DFT results

Q: What does DFT-PBE give for V2Ti3Ge3 (P6_3/mcm) (+1.6% strain along [0001], no Poisson relaxation)?
A: The density of states N(E) averaged over approximately EF ± 0.4 eV is 0.783 states/eV per atom, the strain energy Es is 3.592 meV/atom and the uniaxial normal stress (compression negative) is 4.795 GPa.

Q: What does revPBE give for Lu2Ru3Si5 (Ibam) (on the lattice of Lu2Co3Si5)?
A: The density of states N(E) averaged over approximately EF ± 0.4 eV is 0.335 states/eV per atom.

Task: estimate the vdW-DF-cx result for Ge3Ga2Te6 (R3m) (-1% biaxial strain in the (0001) plane).
Answer: density of states N(E) averaged over approximately EF ± 0.4 eV 0.304 states/eV per atom, strain energy Es 1.138 meV/atom and mean in-plane stress σ∥ (positive = tensile) -0.691 GPa

Q: What does vdW-DF-cx give for V4HfS5Se5 (P3m1) (at a pressure of 4 GPa)?
A: The density of states N(E) averaged over approximately EF ± 0.4 eV is 0.624 states/eV per atom, the spin polarization P close to the Fermi level is 5.35 % and the largest local spin magnetic moment μ_spin is 0.496 Bohr magnetons.

Q: What does DFT (LDA) give for TaCr5N6 (C2/m)?
A: The density of states N(E) averaged over approximately EF ± 0.4 eV is 0.632 states/eV per atom.

Q: What does DFT-PBE give for Li4Fe3NiO8 (R-3m) (-3.6% biaxial strain in the (0001) plane)?
A: The density of states N(E) averaged over approximately EF ± 0.4 eV is 0.568 states/eV per atom, the spin polarization P close to the Fermi level is -60.48 % and the largest local spin magnetic moment μ_spin is 1.280 Bohr magnetons.

Task: estimate the PW91 result for VSiC2 (P3m1) (at the lattice parameters of MoSiC2).
Answer: density of states N(E) averaged over approximately EF ± 0.4 eV 0.437 states/eV per atom, spin polarization P close to the Fermi level 17.99 % and largest local spin magnetic moment μ_spin 0.791 Bohr magnetons

Q: What does DFT-PBEsol give for FePd (R-3m) (remark: not the ground state)?
A: The density of states N(E) averaged over approximately EF ± 0.4 eV is 1.162 states/eV per atom and the largest local spin magnetic moment μ_spin is 2.482 Bohr magnetons.
Measurements on FePd (CuAuI type, P4/mmm) find an ordered moment of 2.85 μB (for Fe).

Q: What does PBE+D3 give for simple cubic Sn?
A: The density of states N(E) averaged over approximately EF ± 0.4 eV is 0.575 states/eV per atom.

Q: What does DFT-PBEsol give for Ta3HfO8 (P4/mmm) (remark: doubtful)?
A: The density of states N(E) averaged over approximately EF ± 0.4 eV is 0.740 states/eV per atom.

Task: estimate the SCAN result for MoWC (Pnc2).
Answer: density of states N(E) averaged over approximately EF ± 0.4 eV 0.499 states/eV per atom

Task: estimate the DFT-r2SCAN result for PtRu11 (Pmm2) (-0.75% axial strain in the [100] direction).
Answer: density of states N(E) averaged over approximately EF ± 0.4 eV 0.836 states/eV per atom, strain energy Es 1.140 meV/atom and uniaxial normal stress (compression negative) -3.788 GPa

Q: What does rev-vdW-DF2 give for ReMo2TaS8 (Pmm2) ((010) biaxial strain, ε = -1%)?
A: The density of states N(E) averaged over approximately EF ± 0.4 eV is 0.429 states/eV per atom, the strain energy Es is 3.072 meV/atom and the mean in-plane stress σ∥ (positive = tensile) is -2.413 GPa.

Q: What does DFT-r2SCAN give for AlTa4C3 MAX phase ((0001) biaxial strain, ε = -2.4%)?
A: The density of states N(E) averaged over approximately EF ± 0.4 eV is 0.303 states/eV per atom and the mean in-plane stress σ∥ (positive = tensile) is -13.13 GPa.

Task: estimate the DFT (LDA) result for ordered ReS0.5Se0.25Te1.25 (Pm).
Answer: density of states N(E) averaged over approximately EF ± 0.4 eV 0.308 states/eV per atom

Q: What does PBE+D3(BJ) give for SbB5P6 (Amm2) (at the lattice parameters of AlB5P6)?
A: The density of states N(E) averaged over approximately EF ± 0.4 eV is 0.282 states/eV per atom.

Q: What does DFT (LDA) give for Al2W3Ti3C4 (P-3m1) ((10-10) biaxial strain, ε = -2.25%)?
A: The density of states N(E) averaged over approximately EF ± 0.4 eV is 0.346 states/eV per atom.

Q: What does RPBE give for ordered Hf0.25Ti0.75Si (P2_1/m) (P21/m-type order, 40% pairs of dissimilar atoms)?
A: The density of states N(E) averaged over approximately EF ± 0.4 eV is 0.386 states/eV per atom.

Task: estimate the DFT-r2SCAN result for Nb2Ti5C3N4 (R3m).
Answer: density of states N(E) averaged over approximately EF ± 0.4 eV 0.328 states/eV per atom

Q: What does PBE+D3 give for Sn4Li9 (P6_3/mmc) ((0001) biaxial strain, ε = -0.8%)?
A: The density of states N(E) averaged over approximately EF ± 0.4 eV is 0.237 states/eV per atom.

Task: estimate the DFT-PBEsol result for Ni2PdTiSi8 (Cmmm).
Answer: density of states N(E) averaged over approximately EF ± 0.4 eV 0.428 states/eV per atom

Q: What does DFT-PBEsol give for IrTi7Si8 (Pm)?
A: The density of states N(E) averaged over approximately EF ± 0.4 eV is 0.511 states/eV per atom.

Q: What does DFT (LDA) give for Al6Cu2CoMn3 (P4/mmm) (at a pressure of 20 GPa)?
A: The density of states N(E) averaged over approximately EF ± 0.4 eV is 0.575 states/eV per atom, the spin polarization P close to the Fermi level is -43.68 % and the largest local spin magnetic moment μ_spin is 1.606 Bohr magnetons.

Task: estimate the DFT-PBE result for GeC (Pm).
Answer: density of states N(E) averaged over approximately EF ± 0.4 eV 0.239 states/eV per atom

Task: estimate the rSCAN result for TiCo6Ge3Si3 (P6mm).
Answer: density of states N(E) averaged over approximately EF ± 0.4 eV 0.553 states/eV per atom, spin polarization P close to the Fermi level -2.01 % and largest local spin magnetic moment μ_spin 0.434 Bohr magnetons

Task: estimate the DFT-r2SCAN result for La3BiAl2O9 (P4/mmm) (remark: doubtful).
Answer: density of states N(E) averaged over approximately EF ± 0.4 eV 0.253 states/eV per atom

Q: What does r²SCAN+SOC give for Mo5B2Si (I4/mcm) (+2.4% biaxial strain in the (001) plane)?
A: The density of states N(E) averaged over approximately EF ± 0.4 eV is 0.607 states/eV per atom.

Q: What does DFT-r2SCAN give for ordered NiGe0.125Si0.875 (Pm)?
A: The density of states N(E) averaged over approximately EF ± 0.4 eV is 0.263 states/eV per atom.

Task: estimate the DFT-r2SCAN result for SnSi11 (C222) ((001) biaxial strain, ε = +0.75%).
Answer: density of states N(E) averaged over approximately EF ± 0.4 eV 0.342 states/eV per atom and mean in-plane stress σ∥ (positive = tensile) 1.499 GPa

Task: estimate the DFT-PBE result for Ge2Au2Te5 (P-3m1) (P-3m1-type order, 0% pairs of dissimilar atoms).
Answer: density of states N(E) averaged over approximately EF ± 0.4 eV 0.462 states/eV per atom

Task: estimate the DFT-PBE result for W2Mo2Ge3Si5 (Pm).
Answer: density of states N(E) averaged over approximately EF ± 0.4 eV 0.160 states/eV per atom

Q: What does DFT-r2SCAN give for HfTaN2 (Amm2) (+1% uniaxial strain along [001])?
A: The density of states N(E) averaged over approximately EF ± 0.4 eV is 0.307 states/eV per atom, the strain energy Es is 1.759 meV/atom and the uniaxial normal stress (compression negative) is 4.996 GPa.